Simulation summary

Formula, Space group, System, Method, Spin-up minus spin-down electron count in the atom's Voronoi cell [electrons], Atomic s spin population ρs (PAW sphere) [electrons], Np↑ − Np↓ in the atom's PAW sphere [electrons], d-orbital spin population in the atom's PAW sphere [electrons]
diamond cubic Si, Fd-3m, "Al on Si's site next to Al on Si's site, charge -1, spin 1/2, about D3d symmetry, nucleus: Si with 3 Si at 2.34 to 2.35 Å and 1 Al at 2.40 Å, 2.4 Å from the atom with the most spin, mean of 6 alike", hybrid DFT (HSE06), 0.026, 0.001, 0.007, 0.002